Calculated properties

1. lithium tantalum technetium oxide (Li18Ta17TcO36) (Cm, no. 8), spin-paired calculation: r2SCAN density 9.41 g/cc, E_coh 6.31 eV/atom
2. MoPt intermetallic (Pmma, no. 51): r2SCAN E_f -0.35 eV/atom
3. Li2Cu3Ga intermetallic (R-3m, no. 166), (0001) face: PBEsol surface energy per unit area 1.24 J/m^2
4. Cu8Hg3Ge4OsTe8S8 (Imm2, no. 44): r2SCAN density 6.28 g/cc, energy relative to the most stable decomposition products 138 meV per atom, E_coh 3.21 eV/atom, density of states at the Fermi level 0.14 per eV per atom
5. niobium gallium carbide (Nb4GaC2) (P63/mmc, no. 194), (0001) face: r2SCAN electron work function 4.65 eV
6. calcium gallium sulfide (Ca2Ga2S5) (P-3m1, no. 164): r2SCAN+rVV10 hydrogenic donor binding energy 43.7 meV, hydrogenic donor radius 17.5 Å, total (electronic + ionic) dielectric constant ε_0 for screening of a point charge 9.5
7. barium ruthenium oxide (Ba3Ru2O8) (C2/m, no. 12): r2SCAN (remark: the magnetic order is undecided) maximum atomic magnetic moment μ_max 0.43 Bohr magnetons, μ_0M_s 0.00 T
8. (110)-oriented chalcopyrite In0.5Ga0.5P surface: r2SCAN valence band maximum below the vacuum level 5.48 eV
9. (110)-oriented alpha-ThSi2-type lanthanum digermanide surface (I41/amd, no. 141), slab: large: r2SCAN E_ads(H) from r2SCAN 0.099 eV
10. Mg2Cd2TeSe3 (C2, no. 5), neutral cadmium vacancy (VCd): r2SCAN+rVV10 M_tot(with vacancy) − M_tot(pristine) 0.00 Bohr magnetons
11. NiSi16N31 (R3, no. 146): PBE0 computed E_gap 3.13 eV
12. actinium iridium silicide (AcIr6Si4) (P-6m2, no. 187): r2SCAN total magnetic moment per atom 0.00 μ_B/atom
13. Gd2SiI2 (P-3m1, no. 164): r2SCAN volume per atom 34.6 A^3/atom
14. zinc vanadium oxide (Zn2V4O9) (P-1, no. 2): r2SCAN+U bulk elastic modulus 203 GPa
15. gallium zirconium selenide (GaZr4Se8) (R-3m, no. 166): r2SCAN shear modulus G 22 GPa, E 51 GPa
16. pyrite-type platinum dibismuthide (Pa-3, no. 205): r2SCAN+rVV10 computed E_gap 0.00 eV [measured: band gap 0 eV (β, a metal, no gap)]
17. WSiO5 (Cc): r2SCAN total magnetic moment per atom 0.00 μ_B/atom
18. phi-AgIn2 (I4/mcm): r2SCAN+rVV10 bulk elastic modulus 67 GPa
19. Bi6NpO12 (R-3), (11-20) surface: r2SCAN NH3 adsorption energy (ΔE_ads) at a cationic metal or metalloid center -0.46 eV
20. (101)-oriented L10 NiCu surface (P4/mmm, no. 123), slab: large: r2SCAN ΔE_ads(H2O) at the r²SCAN level -0.47 eV, ΔE_ads(NH3) at the r²SCAN level -0.86 eV, adsorption energy of H2O relative to that of NH3 at the r²SCAN level 0.393 eV
21. Gd2Mo3O12 (P-421m): r2SCAN (remark: the magnetic order is undecided) total magnetic moment per atom 0.00 μ_B/atom
22. L11 PtAg (R-3m, no. 166): r2SCAN density 15.70 g/cc, energy relative to the most stable decomposition products -26 meV per atom, E_coh 4.36 eV/atom, density of states at the Fermi level 0.39 per eV per atom
23. hafnium manganese germanide (HfMnGe2) (Pbam, no. 55): r2SCAN volume per atom 16.0 A^3/atom
24. Ca3Sn2O7 (Cmc21), (010) surface: r2SCAN surface energy per unit area 1.27 J/m^2